DFT results

Compound	Symmetry	System	Theory	Remark	Effective mass of electrons [m0]	expt.
triclinic C20H16Br2	#2	at 3 gigapascals	r2SCAN+D3(BJ)	-	1.20	-
BiTlF6	Fm-3m	+2.4% uniaxial strain along [001]	GLLB-SC	doubtful: the differences between the cells may be largely numerical noise or rounding	0.51	-
orthorhombic Al8P5Bi3	#38	-	HSE06	-	0.29	-
monoclinic YCuTe2	#12	-	LDA	-	0.47	-
cubic Ca2AlNbO6	#225	-	WC	-	0.76	-
orthorhombic Ca2ZnO3	#71	-	PBEsol	-	0.36	-
chalcopyrite CuGaS2	I-42d	-	GLLB-SC	-	0.18	electron mass = 0.13 m_e (phase-shift-difference)
rhombohedral MgSnC2N4	#166	-	WC	-	0.57	-
orthorhombic La2MoO6	#68	-	PBEsol	doubtful	2.51	-
cubic MnZnGa4O8	#216	biaxial ε_∥ = -1%, (111) plane	r²SCAN	-	0.26	-
monoclinic Mg4HgPbSe4Te2	#8	biaxial ε_∥ = +3%, (010) plane	rSCAN	-	0.26	-
rhombohedral Al7As4Sb3	#146	+2.4% strain along the [0001] axis, no transverse cell relaxation	PBEsol	-	0.32	-
monoclinic C2F3N	#14	at 1.5 gigapascals	LDA	doubtful	2.82	-
monoclinic H3PO4	#8	at 4 gigapascals	mTASK	-	0.53	-
rhombohedral Rb2CaSe2O8	#166	biaxial ε_∥ = -1.5%, (0001) plane	GLLB-SC	-	0.63	-
In4GaAs5	I-4	-	HISS	-	0.05	-